At the PBEsol ΔSCF on r2SCAN+rVV10 geometries level, a Sn atom (in C6H18N3Sn; bonded to 3 N, and to 2 Al of the surface) of reacted Sn(NMe2)4 (split into C6H18N3Sn (on Al) and C2H6N (on Al)) on bare Al(111) surface (at a coverage of 0.91/nm²) (remark: not checked against measurements; other products may be lower) shows a core-level Sn 3d5/2 binding-energy shift (relative to Sn bonded to 4 N in gaseous Sn(NMe2)4, after adding the adsorbate-free surface's work function) of -2.28 eV. According to HSE06 ΔSCF on r2SCAN+rVV10 geometries, a surface Sn atom (bonded to 5 O, and to S of the adsorbate; 1.9 Å below the adsorbate-free surface's top heavy atom) beside the adsorbed product of the step OH* + H2S → SH* + H2O on hydroxylated rutile SnO$_{2}$(110) with 4.7 terminal and 4.7 bridging OH per nm² (at a coverage of 0.78/nm²) (remark: its lab check passed, but had no case like this; the product may have lower forms) has a Sn 3d5/2 relative binding energy (substrate line set to zero) of 0.04 eV. According to PBEsol ΔSCF on r2SCAN+rVV10 geometries, a Sn atom (in Br2HOSn; bonded to O and 2 Br, and to 3 O of the surface) of the adsorbed product of the step O-SnBr3* + H2O → O-SnBr2(OH)* + HBr (earlier: SnBr4 binds at O-H and loses Br as HBr) on amorphous InGaZnO$_{4}$ bearing 6.9 OH groups per square nanometer (at a coverage of 0.86/nm²) (remark: not checked against measurements; one small patch, and a learned potential made the glass; the surface is metastable, as it has a lower form; the product may have lower forms) has a shift in Sn 3d5/2 core ionisation energy relative to tin attached to 4 Br in SnBr$_{4}$ gas of -2.71 eV.